## HfTiO₄ (hafnium titanium oxide) (I4̄m2), -2.4% (001) biaxial strain, out-of-plane dimension fixed
PBEsol results
strain-induced change in total energy: 23.95 meV per atom
mean in-plane stress (negative in compression): -13.12 GPa

## HfSi₃C₂Ge₂ (P3m1), at 12 GPa
PBE results
unit cell dimension a: 3.036 angstrom
lattice parameter c: 13.90 angstrom
volumetric mass density: 6.465 g/cc
average nearest-neighbor distance ⟨dNN⟩: 2.097 angstrom
shortest center-to-vertex distance in the Ge coordination polyhedron: 2.361 angstrom
d_max from Ge to its first coordination shell: 2.614 angstrom

## YBi₂O₄Cl (P4/mmm)
PBE results
static dielectric constant: 29.4

## LaIr3GeSi (P63/mmc)
PBEsol results
volumetric mass density: 13.31 g/cc
average nearest-neighbor distance ⟨dNN⟩: 2.602 angstrom
unit cell dimension a: 5.599 angstrom
lattice parameter c: 7.502 angstrom

## SnTe₂ (tin telluride) (P3̄m1)
vdW-DF-cx results
frequency of the lowest Γ-point optical mode (negative values denote imaginary frequencies): 108.3 cm⁻¹

## Ti2Nb5 (C2/m), -2% biaxial strain in the (001) plane
MACE-MPA-0 (machine-learned potential) results
mean atomic volume: 17.8 A^3/atom

## zinc-blende InP (F-43m)
GFN1-xTB (tight binding) results
theoretical Vickers hardness (Hv, empirical model): 3.899 GPa
polycrystalline P-wave velocity: 4.750 km s⁻¹
vt (polycrystal): 2.385 km s⁻¹
θD from elastic constants: 266.6 K
experiment: Vickers hardness = 406 kgf/mm² (single crystal), longitudinal speed of sound = 5.13 km/s, transverse speed of sound = 3.1 km/s, Debye temperature = 420 K

## ZrMoSe₃Te (P3m1), under biaxial strain of -2.4% in the (0001) plane
optB88-vdW results
mean atomic volume: 24.2 A^3/atom